Computed values

Crystal & Symmetry & Method & Remark & Result \\
\hline
orthorhombic ordered InP0.75As0.25 & Amm2 & DFT (LDA) & - & hole effective mass mh* harmonically averaged over directions 0.080 mₑ \\
orthorhombic Sn4AuPdSb4 & C222 & DFT-PBEsol & - & unit cell dimension a 6.433 Å; unit cell dimension b 11.79 Å; unit-cell parameter c 6.518 Å; density 8.502 g/cm³; mean nearest-neighbor separation 2.818 Å; shortest Au nearest-neighbour distance 2.902 Å \\
orthorhombic YGaBN3 & Cmcm & HSE06@PBE & - & computed energy band gap 1.77 eV \\
tetragonal Al2AgCo & P4/mmm & DFT-PBE & not the ground state & density 6.525 g/cm³; mean nearest-neighbor separation 2.633 Å; unit cell dimension a 4.272 Å; unit-cell parameter c 3.078 Å; mean distance d_avg of the 8 nearest atoms from the Ag site 2.633 Å \\